We ran r²SCAN+rVV10 on Fr3P2 (space group C2/c) and found that its P 3p projected DOS at the Fermi level (states/eV per P atom) is 0.92.